monoclinic HfO2 (P21/c), Ba on Hf's site, net spin 0 μB at charge 0 and 1 μB at charge -1 by HISS (remark: one charge is never the lowest (negative U)) => offset ΔQ of the potential energy curve minima for charge states 0 and -1 4.69 amu^½ Å, largest atomic displacement between the 0 and -1 charge states 0.47 Å
β-trisilicon tetranitride, hydrogen interstitial defect neighboring an oxygen interstitial defect, spin-polarized, total moment 1 μB at charge state -2 and 0 μB at charge state -3, not the lowest-energy structure but a metastable one at charge state -3 by DFT-HSE06 (remark: one charge is never the lowest (negative U); the pair isn't bound at some charges) => offset ΔQ of the potential energy curve minima for charge states -2 and -3 2.65 amu^½ Å, largest atomic displacement between the -2 and -3 charge states 0.26 Å